We ran DFT-PBE on Ga$_2$InTl$_3$C$_3$ (P$\bar{6}$2m) (remark: doubtful: it includes the strain energy of another functional's geometry) and found that its energy of formation is 0.77 eV per atom.

We ran DFT-PBEsol on Al$_6$N$_5$Sb (P3m1) and found that its energy of formation is -1.17 eV per atom.

When RhRu$_5$NbTa (Pmm2) is calculated with PET-OMat-S (machine-learned potential), the energy of formation is -0.21 eV per atom.

When NiMg$_3$Rb$_4$F$_{12}$ (Cmmm) is calculated with PBE+U, the energy of formation is -3.31 eV per atom.

When aluminium tantalate (AlTaO$_4$) (Cmc2$_1$) is calculated with revTPSS (remark: doubtful: it includes the strain energy of another functional's geometry), the energy of formation is -2.67 eV per atom.

When WHf$_3$Ge$_3$Si$_5$ (P2) is calculated with DFT-r2SCAN, the energy of formation is -0.32 eV per atom.

We ran DFT (LDA) on Cs2CdSe2O6 (R-3m) and found that its energy of formation is -1.56 eV per atom.

We ran DFT-r2SCAN on Ge$_3$Sb$_4$ (Fd$\bar{3}$m) and found that its energy of formation is 0.35 eV per atom.

We ran DFT-PBE on Co$_2$Sr$_2$O$_5$ (P4/mmm) and found that its energy of formation is -1.80 eV per atom.

We ran MS2 on Na3Cl2F (I4/mmm) and found that its energy of formation is -2.11 eV per atom.

We ran DFT-PBE on Bi$_2$InGa (P3m1) and found that its energy of formation is 0.04 eV per atom.

When ZrTeO$_4$ (Cmmm) is calculated with DFT-PBEsol, the energy of formation is -2.19 eV per atom.

When Al$_2$ScLaO$_6$ (P2$_1$/c) is calculated with PW91 (remark: doubtful: it includes the strain energy of another functional's geometry), the energy of formation is -3.19 eV per atom.

When SnAlSr (P$\bar{6}$m2) is calculated with BLYP (remark: doubtful: it includes the strain energy of another functional's geometry), the energy of formation is -0.43 eV per atom.

We ran PET-OMAD-S (machine-learned potential) on bismuth antimonide (BiSb) (Pm$\bar{3}$m) and found that its energy of formation is 0.13 eV per atom.

We ran DFT (LDA) on TaSnS4 (P-3m1) (remark: doubtful: it includes the strain energy of another functional's geometry) and found that its energy of formation is -0.69 eV per atom.